Calculated properties

## hexagonal Ni₃Sn
LDA results
remark: without LO-TO splitting
highest optical phonon frequency at Γ: 283 cm^-1